Calculated properties

| Compound | System | Method | Remark | Result |
|---|---|---|---|---|
| ZnSnO3 in the amorphous state | reaction Zn-O + NH3 → Zn-NH2 + H-O of one molecule with one Zn-O bond, averaged over 3 representative bonds | r2SCAN+rVV10 | barely checked against measurements; a learned potential made the glass; probably about 0.2 eV too low, to judge by coupled cluster on molecules; the search is unsure in glasses with a metal; at some sites it includes a lasting rearrangement of the glass; at some sites the energy may include a settling of the glass | energy of the transition state with respect to the separated reactants (free molecule and glass) 1.68 eV |
| GeS2 in the amorphous state | reaction Ge-S + HBr → Ge-Br + H-S of one molecule with one Ge-S bond, for one representative 2.27 Å Ge–S bond, attacked Ge coordinated by 4 S, leaving S by 2 Ge, Ge–S–Ge angle 82° | r2SCAN+rVV10 | barely checked against measurements; a learned potential made the glass; probably about 0.2 eV too low, to judge by coupled cluster on molecules | energy of the transition state with respect to the separated reactants (free molecule and glass) 0.74 eV; energy barrier relative to the most stable pre-reaction complex at the bond 1.08 eV |